1. BaBi2O4 (space group C2/m, monoclinic): r2SCAN+rVV10 density 7.80 g/cm³, energy above competing phases -11 meV/atom, cohesive energy 4.55 eV/atom
2. Mn3CoSi (space group P213): PBEsol density 7.71 g/cm³, energy above competing phases 61 meV/atom, states at Fermi level 0.85 per eV per atom
3. SrLaTe2 (space group R-3m, rhombohedral): PBEsol density 5.90 g/cm³, energy above competing phases 36 meV/atom, states at Fermi level 0.49 per eV per atom
4. AgCuZnSnTe4 (space group I-4, tetragonal): r2SCAN+rVV10 density 6.03 g/cm³, energy above competing phases 26 meV/atom, cohesive energy 3.04 eV/atom
5. Mg2HgSe3 (space group Cmc21, orthorhombic): r2SCAN density 4.93 g/cm³, energy above competing phases 13 meV/atom, cohesive energy 2.97 eV/atom
6. tetragonal CaWO4: r2SCAN density 6.14 g/cm³, energy above competing phases -130 meV/atom, cohesive energy 6.43 eV/atom [lab value: density 6.062 g/cm³ (293 K)]
7. NaYO2 (space group C2/c, monoclinic): r2SCAN density 4.40 g/cm³, energy above competing phases -126 meV/atom, cohesive energy 5.77 eV/atom
8. arsenopyrite-type RuSbTe (space group P21/c): r2SCAN+rVV10 density 8.75 g/cm³, energy above competing phases -36 meV/atom, cohesive energy 4.39 eV/atom [lab value: density 8.87 g/cm³ (arsenopyrite type, 298 K, X-ray density)]
9. half-Heusler ZrNiSn (space group F-43m): r2SCAN+rVV10 density 7.87 g/cm³, energy above competing phases -192 meV/atom, cohesive energy 5.52 eV/atom [lab value: density 7.81 g/cm³ (MgAgAs type, X-ray density, X-ray powder diffraction)]
10. Y3SiN2 (space group Pmma, orthorhombic), spin-unpolarized: r2SCAN density 5.06 g/cm³, cohesive energy 5.90 eV/atom, states at Fermi level 0.229 per eV per atom
11. TiPt2Cu (space group I4/mmm): r2SCAN density 14.63 g/cm³, energy above competing phases -80 meV/atom, cohesive energy 5.81 eV/atom, states at Fermi level 0.43 per eV per atom
12. AlSnF5 (space group Immm, orthorhombic): r2SCAN+rVV10 density 3.89 g/cm³, energy above competing phases 103 meV/atom, cohesive energy 4.82 eV/atom